[r2SCAN+rVV10] polar Pca2₁ ZrO2 with cation-site fractions of 3.12% Ba and 6.25% Ta, zero stress, one Zr29Ta2BaO64 special quasirandom structure (SQS) (remark: not checked against measurements): computed E_gap (counting any defect levels) = 3.86 eV
[PBEsol] rock-salt AlN co-doped with 8.33 at.% B and 8.33 at.% Lu (cation basis), zero stress, one Al40B4Lu4N48 special quasirandom structure (SQS) (remark: the same calculation in HSE06 missed its lab check): computed E_gap (counting any defect levels) = 3.13 eV
[r2SCAN+rVV10] polar Pca2₁ Hf0.5Zr0.5O2 with cation-site Ga and anion-site F fractions of 3.12% and 1.56% respectively, zero stress, one Zr16Hf15GaO63F special quasirandom structure (SQS) (remark: not checked against measurements): computed E_gap (counting any defect levels) = 4.53 eV
[HSE06 on r2SCAN+rVV10 geometries] vacancy-compensated Y-doped Pca2₁ Hf0.5Zr0.5O2, Y on 6.25% of cation sites and vacancies on 1.56% of O sites, (001) layer under equibiaxial strain of 0%, one Hf15Zr15Y2O63 special quasi-random cell, domain-wall-free polarization reversal through the tetragonal phase: computed E_gap (at the transition state) = 5.34 eV
[HSE06 on r2SCAN+rVV10 geometries] layered hexagonal (held flat) GaN with B on 6.25% of the cation sites, stress-free, one quasi-random Ga45B3N48 cell (remark: this method missed its lab check): computed E_gap (counting any defect levels) = 3.08 eV
[HSE06] wurtzite Al0.75Sc0.25N with Gd on 4.17% of the cation sites, stress-free, one quasi-random Al34Sc12Gd2N48 cell (remark: this method missed its lab check; 4f levels left out): computed E_gap (counting any defect levels) = 4.64 eV
[r2SCAN+rVV10] antipolar orthorhombic (Pbca) Hf0.5Zr0.5O2 with Mg on 3.12% of the cation sites and compensating vacancies on 1.56% of the O sites, clamped to the polar phase's (111) plane at -3% biaxial strain, in its own lowest orientation, one quasi-random Zr16Hf15MgO63 cell (remark: not checked against measurements): computed E_gap (counting any defect levels) = 4.36 eV
[HSE06 on r2SCAN+rVV10 geometries] layered hexagonal AlN alloyed with Lu (4.17% of the cation sublattice), flat layers imposed, zero stress, one Al46Lu2N48 special quasirandom structure (SQS) (remark: this method missed its lab check): computed E_gap (counting any defect levels) = 4.49 eV
[HSE06 on r2SCAN+rVV10 geometries] Ni-doped antipolar orthorhombic Pbca ZrO2 with 3.12% Ni on the cation sites and 1.56% charge-compensating O vacancies on the O sites, zero stress, one Zr31NiO63 special quasirandom structure (SQS) (remark: not checked against measurements): computed E_gap (counting any defect levels) = 4.63 eV
[HSE06 on r2SCAN+rVV10 geometries] monolayer WSSe (S-W-Se from bottom to top) on monolayer MoSe2 with AbA CbC stacking, atomic planes listed from the bottom, A/B/C for anions, layers strained to share one in-plane unit cell (remark: not checked against measurements): computed E_gap = 1.50 eV
[PBEsol] perovskite SrTiO3 with 1 Mg for Ti and 2 Ta for Ti in 8 formula units, lowest arrangement found, stress-free, space group P1 (remark: not checked against measurements; its symmetry isn't settled): computed E_gap = 2.11 eV
[HSE06 on r2SCAN+rVV10 geometries] Ti-alloyed polar Pca2₁ ZrO2 with Ti on 6.25% of cation sites, film orientation (001), +1% biaxial strain, Zr30Ti2O64 simulation cell, one quasi-random structure (remark: not checked against measurements): computed E_gap (counting any defect levels) = 4.71 eV